crystal, symmetry, functional, magnitude of the Seebeck coefficient at an electron concentration of 10¹⁸ cm⁻³ in that model [uV/K], HSE06 electron DOS effective mass [m_e]
ordered Sc0.5In0.5N, "Pna21, no. 33", "PBEsol, with HSE06's band energies", 350, 0.46